Computed values

compound; space group; functional; film's extinction coefficient k at 532 nm; film's refractive index n at 532 nm
mercury molybdenum oxide (HgMoO4); #15; r²SCAN with the gap of HSE06, with independent particles; 0.00; 2.36
cubic Na2WO4; -; r²SCAN with the gap of HSE06, with independent particles; 0.00; 1.83
silver magnesium gallium selenide (AgMg2GaSe4); #31; r²SCAN with the gap of HSE06, with independent particles; 0.00; 2.52
barium niobium tungsten oxide (Ba4Nb2WO12); #166; r²SCAN with the gap of HSE06, with independent particles; 0.00; 2.20
ZrMo2O8; C2/c; r²SCAN with the gap of HSE06, with independent particles; 0.00; 2.27
scheelite-type BaMoO4; #88; r²SCAN with the gap of HSE06, with independent particles; 0.00; 1.99
KNaTeO3; #147; r²SCAN with the gap of HSE06, with independent particles; 0.00; 1.80
Mg2Te3O8; C2/c; r²SCAN with the gap of HSE06, with independent particles; 0.00; 1.98
Zn2Te3O8; #15; r²SCAN with the gap of HSE06, with independent particles; 0.00; 2.08